DFT results

r2SCAN+rVV10 gives a Pbcn HfO2 (010) slab in vacuum (5 cation layers) (indexed on a 4.9 × 5.7 × 5.2 Å cell, bare) (remark: not checked against measurements; the k-mesh can miss a band edge) an ionisation energy (mean of both faces) of 7.29 eV, a mean electron affinity of the two faces of 2.66 eV and a computed band gap (counting any surface states) of 4.65 eV.
r2SCAN+rVV10 gives an unsupported 6-cation-layer (100) slab cleaved from ferroelectric o-Hf0.5Zr0.5O2 (Pca21) (polar axis c, Hf and Zr in alternate planes, 1×2 cell, bare, doped with 2 N for O and 1 O vacancy per 51 Å² cell, dopants in the middle layers) (remark: not checked against measurements; the doped film is only metastable; the k-mesh can miss a band edge) an ionisation energy (face with the higher vacuum level before doping) of 7.13 eV, an ionisation energy (face with the lower vacuum level before doping) of 7.16 eV, an electron affinity (face with the higher vacuum level before doping) of 3.55 eV, an electron affinity (face with the lower vacuum level before doping) of 3.58 eV and a computed band gap (counting any surface states) of 3.58 eV.
one-shot HSE06 on r2SCAN+rVV10 orbitals and geometries predicts that a free-standing (-111) film of 5 cation layers cut from monoclinic (P21/c) ZrO2 (with 4 H2O taken up on each face per 44 Å² cell) (remark: not checked against measurements; some molecules are loosely bound and turn easily; sensitive to the arrangement of H; the k-mesh can miss a band edge) has an ionisation energy (mean of both faces) of 6.31 eV, a mean electron affinity of the two faces of 0.90 eV and a computed band gap (counting any surface states) of 5.41 eV.